Calculated properties

formula & symmetry & case & theory & remark & result \\
\hline
adlayer of NbCp on Si-terminated NbSi2(10-12) & - & surface cell area 1.53 nm² & RPBE//rev-vdW-DF2 & not checked against measurements; the program warned about an electronic state & adlayer formation energy per adsorbate at 5.2/nm², with bulk Nb, gaseous CH$_{4}$ and gaseous H$_{2}$ as reference states 7.33 eV \\
amorphous SiO$_{2}$ surface bearing 4.1 OH groups per nm² & - & reaction O-H* + SiCl4 → O-SiCl3* + HCl, supercell area 1.45 nm², p$_{gas}$ = 10 Pa & transition-state theory on optB88-vdW//r2SCAN+rVV10 & r2SCAN+rVV10 missed its lab check on sticking probabilities; one patch of a glass that a learned potential made; the adsorbed and transition states count from slightly different forms of the surface; the slab has a lower form & Arrhenius activation energy at 250 °C, relative to the adsorbed state 1.21 eV; lg(k/s⁻¹) for the reaction starting from the adsorbed state, 250 °C -0.4 \\
diamond cubic Si & Fd$\bar{3}$m & vacancy (VSi), N↑ − N↓ equivalent to 1 μB at q = +1 and 0 μB at q = 0 & HISS & the spin is unsure; a lower electronic state was found; may be wrong, to judge by measurements; such values missed their lab check & effective harmonic phonon energy of the q = +1 potential energy curve in the +1/0 configuration coordinate diagram 17 meV; reorganisation energy λ for q = 0, starting at the q = +1 equilibrium geometry 0.61 eV; Huang–Rhys factor S for relaxation in charge state 0 from the geometry of charge state +1 41; effective harmonic phonon energy of the q = 0 potential energy curve in the +1/0 configuration coordinate diagram 15 meV \\
Pca2₁ ZrO$_{2}$ with 3.12% Ca on cation sites, compensated by vacancies on 1.56% of O sites & - & (001) film, +3% biaxial strain, one Zr$_{31}$CaO$_{63}$ SQS & r2SCAN+rVV10 & not checked against measurements & average low-frequency dielectric constant at constant strain 29.3; κ along the surface normal of the film (static, fixed strain) 31.6; average high-frequency dielectric constant ε$_{∞}$ 4.96; static relative permittivity ε$_{r}$ along the long axis a at constant strain 22.5; static dielectric constant along b at fixed strain 33.9; static dielectric constant parallel to the polarization axis c at constant strain 31.6 \\
amorphous MgAl2O4 & - & reaction Al-O + H2O → Al-OH + H-O of one molecule with one Al-O bond, at one 1.84 Å bond picked for a low transition state, with the attacked Al bonded to 5 O, and the leaving O to 2 Al and 1 Mg at angles of 94° and 141° to the bond & transition-state theory on r2SCAN+rVV10 & not checked against measurements; a learned potential made the glass; other bonds change too; may be several orders of magnitude too high; the search is unsure in glasses with a metal; includes the molecule's move from another atom, where it may react more easily; leaves out any barrier to the bond's final parting; no tunnelling or back reaction & log10 rate coefficient (s⁻¹, molecule already at the bond, 25 °C) 5.5 \\
the gas-phase dissociative electron attachment e⁻ + Ge(NMe2) → Ge⁻ + NMe2 & - & - & CCSD(T)//ωB97X-D3(BJ) & not checked against measurements & reaction threshold energy from thermochemistry at 0 K 1.96 eV \\
reaction MoF5* + BH2* → MoF4* + BH2F* on Mo(110) precovered with 23.2 B per nm² & - & surface cell area 1.12 nm² & RPBE//rev-vdW-DF2 & this method puts whole depositions too far uphill; a ligand has nearly left the adsorbed molecule; an adsorbed state may be short-lived; a bond is so stretched that an adsorbate may be little more than its pieces & reaction energy at infinite separation of the adsorbed species -1.35 eV \\
the gas-phase dissociative ionization e⁻ + PhSH → C6H5S (SMILES [S]c1ccccc1) + H⁺ + 2 e⁻ & - & parent molecule: benzenethiol & PBE0-D3(BJ)//ωB97X-D3(BJ) & not checked against measurements & reaction threshold energy from thermochemistry at 0 K 16.90 eV \\
Fe-doped m-ZrO$_{2}$ (P21/c), 12.5 cat% Fe, with 3.12% compensating O vacancies & - & fully relaxed, single Zr$_{28}$Fe$_{4}$O$_{62}$ SQS & r2SCAN+rVV10 & - & average low-frequency dielectric constant at constant strain 20.9; smallest principal component of the clamped static dielectric tensor 17.5; ε$_{2}$^S (static, ε$_{1}$^S ≤ ε$_{2}$^S ≤ ε$_{3}$^S, principal values) 21.8; largest principal static ε$_{r}$ at constant strain 23.5 \\
pristine TiN(100) & - & reaction MoCl5 → MoCl5* (between the inhibitors) at a full inhibitor layer of methanethiol (bound by MeSH → CH3S* + ½ H2; 6.2 per nm²), less one molecule per cell,, supercell area 1.78 nm², p$_{gas}$ = 10 Pa & transition-state theory on optB88-vdW//r2SCAN+rVV10 & not checked against measurements; from a constrained structure, not a true saddle; its electronic state is in doubt; the adsorbed precursor is ionized, so this holds only at about one per cell; the product can fall back, so it assumes a further step that takes 1 s; the top may be a constrained point on the way into the layer; with estimated vibrations & log₁₀ of the net reaction rate per surface site (s⁻¹) at 250 °C, side reactions ignored 3.7; log₁₀ of the net reaction rate per surface site (s⁻¹) at 400 °C, side reactions ignored -0.2; log₁₀ of the net reaction rate per surface site (s⁻¹) at 550 °C, side reactions ignored -2.9 \\
amorphous In-Ga-Zn oxide (In:Ga:Zn = 1:1:4) & - & O atom (bonded to 4 Zn at 1.93 to 2.04 Å), defect-free, quenched sample 4 & r2SCAN with semicore states & such values missed their lab check; a learned potential made the glass; the sign means little, as η is near 1 & C_Q(¹⁷O) 2.05 MHz \\
amorphous oxide with a metal composition of In:Ga:Zn = 3:1:2 & - & O atom (neighbours Ga at 1.84 Å (which has 4 O), Zn at 1.95 Å (4 O), Ga at 1.96 Å (5 O); 2.96 Å from the defect) at an O vacancy (charge 0; the missing O was bonded to 1 In, 1 Ga and 2 Zn; nearest metals In at 1.4 Å, Zn at 1.8 Å, Zn at 2.6 Å, Ga at 3.0 Å and Ga at 3.6 Å) & HSE06 ΔSCF on r2SCAN geometries & not checked against measurements; a learned potential made the glass & O 1s XPS binding energy shift vs. the mean over O atoms in the defect-free film 0.25 eV \\